Calculated properties

Ruddlesden–Popper Sr₃Ti₂O₇, Ir_Sr (9-fold site), site fraction 1/12 / GGA-PBEsol / net spin magnetisation per cell: 1 Bohr magnetons / largest on-site spin moment: 0.484 Bohr magnetons
In2CuCl2Br2 (space group I4/mmm) / r²SCAN / theoretical band-gap energy: 0.00 eV